Computed values

formula & symmetry & case & method & nearest-neighbour Bi–Ge distance, charge state 0 [angstrom] & Bi displacement from the ideal lattice site, charge state 0 [angstrom] & nearest-neighbour Bi–Ge distance, charge state -1 [angstrom] & Bi displacement from the ideal lattice site, charge state -1 [angstrom] \\
\hline
triclinic ordered GeSe$_{0.25}$S$_{0.75}$ & P-1 & Bi atom occupying a S lattice site (BiS), ordered alloy, Wyckoff position 2i, coordinated by 3 Ge at an average distance of 2.43 Å & r2SCAN+rVV10 & 2.74 & 0.18 & 2.74 & 0.30 \\